Computed values

formula & symmetry & system & functional & remark & result \\
\hline
alpha-Al$_{2}$O$_{3}$ & - & C$_\text{O}$-F$_\text{O}$ complex, charge 0, spin 1/2, about C1 symmetry, nucleus: Al with 5 O at 1.88 to 2.06 Å and 1 C at 1.90 Å, 1.9 Å from the atom with the most spin & HSE06 hybrid DFT & - & quadrupole coupling eQVzz/h of ²⁷Al -14.3 MHz; field-gradient asymmetry η 0.17; net spin on the atom (in its Voronoi cell) 0.022 electrons; net s spin on the atom (in its PAW sphere) 0.001 electrons; net p spin on the atom (in its PAW sphere) 0.004 electrons; net d spin on the atom (in its PAW sphere) 0.006 electrons \\
Si & - & Al$_\text{Si}$-Se$_\text{Si}$ complex, charge 0, spin 1/2, about C3v symmetry, nucleus: Al with 3 Si at 2.41 Å and 1 Se at 2.55 Å, part of the defect, 4.04 Å from the atom with the most spin & HSE06 hybrid DFT & probably depends on the cell's size & quadrupole coupling eQVzz/h of ²⁷Al 19.3 MHz; field-gradient asymmetry η 0.00; net spin on the atom (in its Voronoi cell) 0.024 electrons; net p spin on the atom (in its PAW sphere) 0.005 electrons \\
AlN (aluminum nitride) & - & Ge$_\text{Al}$-v$_\text{N}$ complex, charge -3, spin 1/2, about Cs symmetry, nucleus: Al with 4 N at 1.83 to 2.02 Å, 2.77 Å from the atom with the most spin & DD-PBE0 on HSE06 geometries & the sign means little, as η is near 1 & quadrupole coupling eQVzz/h of ²⁷Al -8.91 MHz \\
α-quartz O$_{2}$Si & P3$_{2}$21 & Al$_\text{Si}$-Hf$_\text{Si}$ complex, charge 0, spin 1/2, about C1 symmetry, nucleus: Al with 4 O at 1.68 to 1.79 Å, part of the defect, 1.79 Å from the atom with the most spin & r²SCAN on HSE06 geometries & HSE06, which gave the structure, may spread the hole too far & quadrupole coupling eQVzz/h of ²⁷Al 13.7 MHz; net spin on the atom (in its Voronoi cell) -0.012 electrons \\